DD-PBE0 gives H at an interstitial site in low-density amorphous InGaZnO4, ρ = 4.75 g cm⁻³ (sample #7, 168 atoms) (remark: a learned potential made the glass; the activation energy is too high, to judge by measurements) a long-range E_m from the lowest-energy site in the +1 charge state of 1.42 eV.
DFT-HSE06 gives amorphous indium silicon oxide (In:Si = 14:1 in atomic ratio) with interstitial hydrogen (sample average) (remark: a learned potential made the glass; the activation energy is too high, to judge by measurements on In-Ga-Zn oxides) a long-range E_m from the lowest-energy site in the +1 charge state of 1.28 eV.